DFT results

Formula & Symmetry & Case & Theory & Remark & Result \\
\hline
Ba2CrO6Sb & Fm-3m, No. 225 & -0.75% equibiaxial strain in (111) & r²SCAN & - & largest spin moment on one atom 2.569 μB; energy relative to the unstrained cell 1.665 meV/atom; mean in-plane stress, positive in tension -2.757 GPa \\
vuorelainenite (MnO4V2) & - & - & r2SCAN+rVV10 & not the ground state & energy of formation -2.50 eV per atom \\
CdBi2Te2Se2 & C2 & - & GGA-PBEsol & - & mean distance from Bi to its 2 nearest neighbours 2.845 Å \\
IrKS2 & R3m, No. 160 & +3% uniaxial deformation along [0001], cell otherwise fixed & SCAN & - & energy relative to the unstrained cell 5.199 meV/atom; uniaxial stress, positive in tension 2.868 GPa \\